Simulation summary

| Crystal | Symmetry | System | Theory | Remark | Result |
|---|---|---|---|---|---|
| In₃PAs₂(101̄0) slab | P3̄m1 | 6.8 Å film | DFT-HSE06 | doubtful | density of states within about 0.2 eV of the Fermi level 0.255 states/eV per atom |
| CaMgIn | P4/nmm | - | MACE-MPA-0 (machine-learned potential) | - | elastic constant C44 20.44 GPa; Poisson's ratio (Hill average) 0.296 |
| LaIrRhSnP(100) slab | P4/nmm | 8.2 Å film | DFT-r2SCAN | - | work function 3.9 eV |
| Mg₃Ga₂Al(010) slab | Ibam | 21.3 Å film | DFT (LDA) | doubtful: it includes the strain energy of another functional's geometry | surface energy 0.8 J/m2 |
| ordered W₀.₅Mo₀.₅S₁.₅Se₀.₅ | P2/m | - | TM | doubtful | mean electron mass 0.60 m_e |
| BiGaO3 | Pnma | - | r²SCAN+D3(BJ) | - | volume 12 Å³/atom |
| Ba2TbNbO6 | I4/m | (100) surface, 5.9 Å film | DFT-r2SCAN | - | electron affinity 1.4 eV |
| ZrMnRh2 | P4/mmm | neutral Rh-on-Mn antisite, 32-atom cell | DFT-r2SCAN | not the ground state; doubtful: the result may have an error that comes from the set-up or the analysis | largest spin moment on one atom 4.188 μB |
| PtCd₄ | I4/m | - | DFT-PBEsol | - | density of states within about 0.4 eV of the Fermi level 0.255 states/eV per atom |
| ordered Pt₃Si₀.₅Ge₀.₅ | I4̄2m | - | HSE12s | - | energy of mixing from Pt3Ge and Pt3Si in the I4/mcm structure 1.537 meV/atom |
| ordered ZnGe₀.₅Si₀.₅N₂ | Pm | neutral Ge-on-Zn antisite defect (4-fold site), 32-atom cell | optB88-vdW | - | calculated widest gap near the Fermi level 0.489 eV; calculated gap between filled and empty levels 0.366 eV |
| Mn₂Pd₃Ag₄Au₂ | C2/m | - | DFT-PBEsol | - | volume 16 Å³/atom |
| MgCu2SiS2Se2 | Fmm2 | (110) surface, 11.0 Å film | N12-SX | - | calculated band gap 2.2 eV |
| Nb4NiP | P4/mcc | (101) surface, 7.7 Å film | SCAN+rVV10 | - | density of states within about 0.2 eV of the Fermi level 0.944 states/eV per atom |
| PtCuAl₄(001) slab | C2/m | 21.1 Å film | r²SCAN+SOC | - | density of states within about 0.2 eV of the Fermi level 0.353 states/eV per atom |
| Ta₈Co(110) slab | I4/mmm | 20.3 Å film | DFT-r2SCAN | - | work function 4.9 eV |
| ZrCoSi(100) slab | P4/nmm | 16.7 Å film | DFT-HSE06 | - | work function 3.8 eV |
| Au₂In(101) slab | I4/mcm | 13.6 Å film | PET-OMat-S (machine-learned potential) | - | surface energy 0.6 J/m2 |
| BaHCl2 | P2/m | - | DFT-r2SCAN | doubtful | mean electron mass 0.66 m_e |
| Mo₁₅Si₂Sb₁₀ | C2/m | far pair | DFT-HSE06 | - | density of states within about 0.4 eV of the Fermi level 0.380 states/eV per atom |
| TiSn₂TaSe₈ | P2/m | - | r²SCAN+D3(BJ) | - | calculated band gap 0.0 eV |
| ordered Ga₀.₅Al₀.₅P₀.₅Sb₀.₅ | Pm | neutral missing P atom (site 2 of 3), 24-atom cell, from the pure elements | SCAN | doubtful: it includes the strain energy of another functional's geometry | defect formation energy 3.8 eV |
| Na4AgCl5 | R-3m | (11-20) surface, 5.9 Å film | HSE12 | - | electron affinity 1.8 eV |
| YHf3N4 | P63/mmc | neutral Hf vacancy (site 1 of 2), 48-atom cell | DFT-r2SCAN | - | mean outward shift of the defect site's first shell of neighbours 0.107 Å; largest shift of a host atom 0.114 Å |
| NbVO₅ | Pmn2₁ | Hf substitutional on Nb, 12.5% Hf | DFT-r2SCAN | - | lattice constant a 3.716 Å; lattice constant b 3.980 Å; lattice constant c 12.41 Å; mean distance from the doped site to its 6 nearest neighbours 2.066 Å; change in volume per atom -0.010 % |
| BiSbSSe₂ | Pm | - | rVV10 | - | shear modulus (Hill average) 21.88 GPa; Young's modulus (Hill average) 55.15 GPa; highest zone-centre vibration of the computed cell 230.0 cm⁻¹; energy of mixing from Sb2SSe2 and Bi2SSe2 in the R3m structure 0.577 meV/atom; Poisson's ratio (Hill average) 0.260 |
| ScZr₄ | C2/m | - | MS-B86bl | - | density of states within about 0.4 eV of the Fermi level 1.431 states/eV per atom |
| YZrZn₂(110) slab | P4/mmm | 9.6 Å film | DFT-r2SCAN | - | density of states within about 0.2 eV of the Fermi level 0.858 states/eV per atom |
| Hf₆ZrNbN₈ | P3m1 | - | PET-OMAD-S (machine-learned potential) | - | elastic constant C44 135.3 GPa; Poisson's ratio (Hill average) 0.255 |
| Na₃MgHP₂O₈ | P1̄ | - | DFT-HSE06 | - | calculated widest gap near the Fermi level 6.859 eV; calculated gap between filled and empty levels 6.859 eV |
| WP2 | Cmc21 | Ge substituting for W, 1 in 12 | DFT-HSE06 | - | substitution energy 4.1 eV |
| Si4CGe3 | C2 | - | r²SCANh | - | calculated widest gap near the Fermi level 1.140 eV; calculated gap between filled and empty levels 1.140 eV |